Calculated properties

Q: What does PBEsol give for a neutral vacancy on the Cl sublattice (V_{Cl}) in a sheet of TiAsCl (36 atoms/cell) (remark: doubtful: the moment doesn't fit the electron count, so bands are partly filled on this k-mesh)?
A: The net spin magnetisation per cell is 0.504 Bohr magnetons and the largest atomic spin magnetic moment is 0.045 Bohr magnetons.

Task: estimate the PBEsol result for Bi substituting for Se (next to 3 Ge) in a sheet of GeSb2Se4 (1 in 16) (remark: doubtful: the moment doesn't fit the electron count, so bands are partly filled on this k-mesh).
Answer: net spin magnetisation per cell 0.554 Bohr magnetons and largest atomic spin magnetic moment 0.036 Bohr magnetons

Task: estimate the PBE result for a neutral K vacancy in K2HCl in R-3m (28-atom cell).
Answer: net spin magnetisation per cell 1 Bohr magnetons and largest atomic spin magnetic moment 0.075 Bohr magnetons

Q: What does PBE give for a neutral vacancy on the Ge sublattice (V_{Ge}) (4-fold site) in Ge3Si3N8 in Imm2, no. 44 (28 atoms/cell)?
A: The net spin magnetisation per cell is 0.083 Bohr magnetons and the largest atomic spin magnetic moment is 0.011 Bohr magnetons.

Task: estimate the PBEsol result for a neutral vacancy on the B sublattice (V_{B}) (next to 5 B and 1 C) in rhombohedral boron carbide in R-3m, no. 166 (30 atoms/cell) (remark: doubtful).
Answer: net spin magnetisation per cell 0.366 Bohr magnetons and largest atomic spin magnetic moment 0.045 Bohr magnetons

Q: What does PBE give for B substituting for C (B_{C}) in SnSiC2 in P-4m2, no. 115 (on 1 of 16 sublattice sites) (remark: doubtful: the moment doesn't fit the electron count, so bands are partly filled on this k-mesh)?
A: The net spin magnetisation per cell is 0.578 Bohr magnetons and the largest atomic spin magnetic moment is 0.088 Bohr magnetons.

Task: estimate the r²SCAN result for C substituting for N (C_{N}) (next to 3 Al and 1 Ga) in gallium aluminum nitride GaAlN2 in P3m1, no. 156 (on 1 of 18 sublattice sites).
Answer: net spin magnetisation per cell 1 Bohr magnetons and largest atomic spin magnetic moment 0.260 Bohr magnetons

Q: What does RPBE give for a neutral vacancy on the Ge sublattice (V_{Ge}) (site 2 of 2) in HfGe2SiO8 in P2, no. 3 (24 atoms/cell)?
A: The net spin magnetisation per cell is 4 Bohr magnetons and the largest atomic spin magnetic moment is 0.695 Bohr magnetons.

Q: What does PBEsol give for P substituting for O in stishovite (SiO2) in P42/mnm (1 in 16)?
A: The net spin magnetisation per cell is 0.999 Bohr magnetons and the largest atomic spin magnetic moment is 0.399 Bohr magnetons.

Q: What does PBE give for Si substituting for Al (Si_{Al}) in manganese aluminum arsenide Mn2AlAs in P2_1, no. 4 (12.5% Si doping)?
A: The net spin magnetisation per cell is 30.56 Bohr magnetons and the largest atomic spin magnetic moment is 2.260 Bohr magnetons.

Task: estimate the r²SCAN result for a neutral vacancy on the Mo sublattice (V_{Mo}) (site 2 of 2) in calcium lead molybdenum oxide CaPbMo2O8 in I-4, no. 82 (24 atoms/cell).
Answer: net spin magnetisation per cell 2 Bohr magnetons and largest atomic spin magnetic moment 0.800 Bohr magnetons

Task: estimate the PBEsol+D3(BJ) result for a neutral vacancy on the Zn sublattice (V_{Zn}) (site 1 of 3) in magnesium zinc oxide MgZn3O4 in Pm, no. 6 (32 atoms/cell).
Answer: net spin magnetisation per cell 2 Bohr magnetons and largest atomic spin magnetic moment 0.317 Bohr magnetons

Q: What does LDA give for Ga substituting for Ge in a sheet of GeSb2Te4 (1 in 4) (remark: doubtful)?
A: The net spin magnetisation per cell is 0.000 Bohr magnetons and the largest atomic spin magnetic moment is 0.000 Bohr magnetons.

Task: estimate the AM05 result for a neutral vacancy on the Zn sublattice (V_{Zn}) in hexagonal zinc metatitanate (40 atoms/cell).
Answer: net spin magnetisation per cell 1.992 Bohr magnetons and largest atomic spin magnetic moment 0.145 Bohr magnetons

Task: estimate the PBEsol result for Au substituting for Mg (site 3 of 3) in Mg5ZnO6 in Cmmm (1 in 20).
Answer: net spin magnetisation per cell 1 Bohr magnetons and largest atomic spin magnetic moment 0.488 Bohr magnetons

Q: What does HSE06 give for a neutral Mo antisite on the S site (Mo_{S}) in 2H-molybdenum disulfide in P6_3/mmc, no. 194 (24 atoms/cell) (remark: doubtful)?
A: The net spin magnetisation per cell is 2 Bohr magnetons.

Q: What does r2SCAN+rVV10 give for Cd substituting for Fe (Cd_{Fe}) in chromium iron oxide CrFeO3 in R-3, no. 148 (on 1 of 8 sublattice sites)?
A: The net spin magnetisation per cell is 12 Bohr magnetons and the largest atomic spin magnetic moment is 3.778 Bohr magnetons.

Task: estimate the PBE+D3(BJ) result for Se substituting for Cl in Ba2F2BrCl in P4mm (1 in 4).
Answer: net spin magnetisation per cell 1 Bohr magnetons and largest atomic spin magnetic moment 0.804 Bohr magnetons

Task: estimate the PBEsol result for a neutral vacancy on the Si sublattice (V_{Si}) in beta-silicon nitride (28 atoms/cell) (remark: doubtful: the moment doesn't fit the electron count, so bands are partly filled on this k-mesh).
Answer: net spin magnetisation per cell 3.696 Bohr magnetons and largest atomic spin magnetic moment 0.651 Bohr magnetons

Q: What does RPBE give for Pt substituting for Cr (Pt_{Cr}) in sodium chromium selenide NaCrSe2 in R-3m, no. 166 (25% Pt doping) (remark: doubtful: the moment doesn't fit the electron count, so bands are partly filled on this k-mesh)?
A: The net spin magnetisation per cell is 8.685 Bohr magnetons and the largest atomic spin magnetic moment is 3.307 Bohr magnetons.

Task: estimate the LDA result for vanadium substituting for Hf (site 2 of 2) in hafnium zirconium selenide Hf3ZrSe8 in P2/m, no. 10 (on 1 of 6 sublattice sites) (remark: doubtful: the moment doesn't fit the electron count, so bands are partly filled on this k-mesh).
Answer: net spin magnetisation per cell 1.251 Bohr magnetons and largest atomic spin magnetic moment 1.355 Bohr magnetons

Task: estimate the PBE+D3 result for a neutral vacancy on the N sublattice (V_{N}) (site 2 of 2) in phenacite-type germanium nitride (28 atoms/cell) (remark: doubtful).
Answer: net spin magnetisation per cell 0.265 Bohr magnetons and largest atomic spin magnetic moment 0.044 Bohr magnetons

Task: estimate the PBE+U result for Mn substituting for Li (Mn_{Li}) in rock-salt lithium bromide (12.5% Mn doping).
Answer: net spin magnetisation per cell 5.969 Bohr magnetons and largest atomic spin magnetic moment 4.960 Bohr magnetons

Task: estimate the PBEsol result for a neutral vacancy on the H sublattice (V_{H}) (site 2 of 2) in H2CdGeO4 in Pm, no. 6 (32 atoms/cell).
Answer: net spin magnetisation per cell 0.974 Bohr magnetons and largest atomic spin magnetic moment 0.244 Bohr magnetons

Q: What does AM05 give for Bi substituting for Hf (Bi_{Hf}) in HZO in P-4m2, no. 115 (25% Bi doping)?
A: The net spin magnetisation per cell is 0.986 Bohr magnetons and the largest atomic spin magnetic moment is 0.115 Bohr magnetons.

Q: What does r²SCAN give for Bi substituting for Ge (site 1 of 2) in SnGe3Se8 in P-4 (1 in 6) (remark: doubtful)?
A: The net spin magnetisation per cell is 0.333 Bohr magnetons and the largest atomic spin magnetic moment is 0.076 Bohr magnetons.

Q: What does PBE+D3(BJ) give for P substituting for S (P_{S}) (site 1 of 3) in Sn2S3Se in P3m1, no. 156 (on 1 of 12 sublattice sites) (remark: doubtful: the moment doesn't fit the electron count, so bands are partly filled on this k-mesh)?
A: The net spin magnetisation per cell is 0.560 Bohr magnetons and the largest atomic spin magnetic moment is 0.125 Bohr magnetons.

Q: What does PBEsol give for a neutral vacancy on the Sr sublattice (V_{Sr}) in strontium calcium silicide SrCaSi in Pnma, no. 62 (24 atoms/cell) (remark: doubtful)?
A: The net spin magnetisation per cell is 0.279 Bohr magnetons and the largest atomic spin magnetic moment is 0.017 Bohr magnetons.

Q: What does PBEsol give for Sb substituting for Sn (Sb_{Sn}) in potassium tin arsenide K2SnAs2 in C2/c, no. 15 (on 1 of 6 sublattice sites) (remark: doubtful: it relaxed to a cell whose proportions differ from the given one's by over 8%)?
A: The net spin magnetisation per cell is 1 Bohr magnetons and the largest atomic spin magnetic moment is 0.073 Bohr magnetons.

Task: estimate the vdW-DF-cx result for a neutral vacancy on the F sublattice (V_{F}) (next to 4 Ba) in tetragonal barium tetrafluorostannate (24 atoms/cell) (remark: doubtful).
Answer: net spin magnetisation per cell 0.333 Bohr magnetons and largest atomic spin magnetic moment 0.102 Bohr magnetons

Q: What does PBE+D3(BJ) give for a neutral vacancy on the I sublattice (V_{I}) (next to 1 Au and 2 Li) in lithium silver gold iodide LiAgAu2I8 in P-1, no. 2 (24 atoms/cell)?
A: The net spin magnetisation per cell is 0.936 Bohr magnetons and the largest atomic spin magnetic moment is 0.190 Bohr magnetons.

Task: estimate the PBEsol result for a neutral vacancy on the B sublattice (V_{B}) in c-boron phosphide (54 atoms/cell) (remark: doubtful).
Answer: net spin magnetisation per cell 0.000 Bohr magnetons and largest atomic spin magnetic moment 0.000 Bohr magnetons